Simulation summary

Task: estimate the LAK on r²SCAN geometries result for an O vacancy (charge +1; the missing O was bonded to 1 Ga and 2 Zn; nearest metals Ga at 1.7 Å, Zn at 2.0 Å, Zn at 2.3 Å, Ga at 3.2 Å and Ga at 3.5 Å) in a-GaZnO (Ga:Zn = 1:2) (remark: not checked against measurements; a learned potential made the glass; this form is never the stable one in HSE06).
Answer: standard deviation of the full EPR spectrum due to In, Ga and H hyperfine splittings 73.4 mT, square root of the second central moment of the full EPR spectrum due to In, Ga and H hyperfine interactions without the nucleus contributing most 0.7 mT and spin participation number divided by the number of atoms in the cell (N ≈ 160) 0.047